According to HSEsol, a neutral Se vacancy (next to 1 V and 2 W) in a sheet of WMoVSe6 (27-atom cell) (remark: doubtful: the step to a band edge, which was taken from another method's bands, may not hold here) has a computed widest gap in the density of states around E_F of 0.968 eV and a computed electronic gap between occupied and empty levels of 0.968 eV.

According to HSE06 hybrid DFT, Se substituting for O (Se_O) (site 4 of 10) in BaO16Ta6 [Amm2, orthorhombic] (1/32 substitution) has a computed widest gap in the density of states around E_F of 2.839 eV and a computed electronic gap between occupied and empty levels of 2.839 eV.

According to r2SCAN-L, a neutral Cu interstitial (Cu_i) in HgMgTe6Zn4 [Cm, monoclinic] (cell size N_atoms = 36) has a computed widest gap in the density of states around E_F of 0.926 eV and a computed electronic gap between occupied and empty levels of 0.000 eV.

According to TM, Pb substituting for Lu (Pb_Lu) in zircon lutetium vanadate (1/6 substitution) has a computed widest gap in the density of states around E_F of 1.687 eV and a computed electronic gap between occupied and empty levels of 0.000 eV. In experiments on undoped LuVO4 (I41/amd), the band gap is 3.8 eV (single crystal).

According to DFT-LDA, Ba substituting for K (Ba_K) in CdCsKPb [Ama2, orthorhombic] (25% Ba doping) has a computed widest gap in the density of states around E_F of 0.203 eV and a computed electronic gap between occupied and empty levels of 0.000 eV.

According to r2SCAN meta-GGA, a neutral Y-on-Zn antisite defect (Y_Zn) in InS3YZn [Cmcm, orthorhombic] (cell size N_atoms = 36) (remark: doubtful: two programs disagree under PBEsol) has a computed widest gap in the density of states around E_F of 0.498 eV.

According to DD-r2SCANH, Tl substituting for In (site 1 of 2) in ThIn2PbTe4 [P2/m] (1 in 8) has a computed widest gap in the density of states around E_F of 0.974 eV and a computed electronic gap between occupied and empty levels of 0.974 eV.

According to HLE17, Zr substituting for Te (Zr_Te) (6-fold site) in O9Te4 [R-3, rhombohedral] (1/8 substitution) has a computed widest gap in the density of states around E_F of 2.356 eV and a computed electronic gap between occupied and empty levels of 0.000 eV.

According to DFT-LDA, Hg substituting for In (Hg_In) in B2FeInO6 [R-3, rhombohedral] (1/7 substitution) (remark: not the ground state) has a computed widest gap in the density of states around E_F of 0.514 eV.

According to r2SCAN+rVV10, Sr substituting for Ba (Sr_Ba) (5-fold site) in Ba2FO3Y [P4/nmm, tetragonal] (1/8 substitution) has a computed widest gap in the density of states around E_F of 3.758 eV and a computed electronic gap between occupied and empty levels of 3.758 eV.

According to HSE06 hybrid DFT, sodium tetrabromogallate [Pnma, orthorhombic] has a computed widest gap in the density of states around E_F of 4.832 eV and a computed electronic gap between occupied and empty levels of 4.832 eV.

According to r2SCAN+rVV10, V substituting for Mo (next to 3 S and 3 Se) in WMo3S4Se4 [Imm2] (1 in 6) has a computed widest gap in the density of states around E_F of 0.826 eV and a computed electronic gap between occupied and empty levels of 0.000 eV.

According to HSE06 hybrid DFT, RbMgSb [P4/nmm] has a computed widest gap in the density of states around E_F of 1.628 eV and a computed electronic gap between occupied and empty levels of 1.628 eV.

According to PBE0, a neutral S-on-Se antisite defect (S_Se) (site 3 of 4) in Ge8S3Se5 [P1, triclinic] (cell size N_atoms = 32) has a computed widest gap in the density of states around E_F of 2.278 eV and a computed electronic gap between occupied and empty levels of 2.278 eV.

According to r2SCAN meta-GGA, a neutral S monovacancy (V_S) (5-fold site) in La4MnOS6 [P6_3mc, hexagonal] (cell size N_atoms = 24) (remark: not the ground state; doubtful: the run may have ended in a false, metastable or unconverged electronic or spin state) has a computed widest gap in the density of states around E_F of 0.756 eV and a computed electronic gap between occupied and empty levels of 0.117 eV.

According to HISS+SOC, a neutral S-on-Se antisite defect (S_Se) (site 3 of 5) in Pb5SSe5Sn [P1, triclinic] (cell size N_atoms = 36) has a computed widest gap in the density of states around E_F of 0.432 eV and a computed electronic gap between occupied and empty levels of 0.432 eV.